1. GaAlSb2 (space group P-4m2), Se on Sb's site, an ordered alloy: r²SCAN+rVV10 Bader charge of the Se atom (defect charge +1) -1.23 e